{"formula": "actinium arsenide AcAs", "sg": "No. 225", "xc": "r2SCAN+rVV10", "V/N [Å3/atom]": 33.0}
{"formula": "CrMnSi4", "sg": "P2", "xc": "r2SCAN", "V/N [Å3/atom]": 11.6}
{"formula": "Ba2SrPbTe4", "sg": "Pmma", "xc": "r2SCAN+rVV10", "V/N [Å3/atom]": 39.4}
{"formula": "In3ScPbTl2S8", "sg": "No. 12", "xc": "r2SCAN", "V/N [Å3/atom]": 24.5}
{"formula": "intermetallic Y2ThRu6", "sg": "No. 15", "xc": "r2SCAN", "V/N [Å3/atom]": 18.0}
{"formula": "NbGeAs", "sg": "No. 129", "xc": "r2SCAN", "V/N [Å3/atom]": 17.0}
{"formula": "intermetallic LiCu2", "sg": "No. 227", "xc": "r2SCAN", "V/N [Å3/atom]": 13.3}
{"formula": "intermetallic Rh2Ir", "sg": "No. 63", "xc": "r2SCAN", "V/N [Å3/atom]": 13.9}